First-principles data

According to r2SCAN-D4//ωB97X-D3(BJ), the gas-phase reaction Mo(CO)5 + C6H5OH → MoH(OC6H5)(CO)5 (second reactant: a molecular model of a phenolic hydroxyl; surface modeled: an oxidised carbon mask, or a resist) (remark: not checked against measurements) has an activation enthalpy at 298 K (from separated reactants, singlet path) of 75.3 kJ/mol.